| Formula | System | Functional | Remark | Lowest principal value of the elastic dipole (positive if it expands the crystal) [eV] | Middle principal value of the elastic dipole (positive if it expands the crystal) [eV] | Highest principal value of the elastic dipole (positive if it expands the crystal) [eV] |
|---|---|---|---|---|---|---|
| L12 ScAl$_3$ | Ni substitutional on Al | RPBE | not checked against measurements | -4.2 | -2.3 | -2.3 |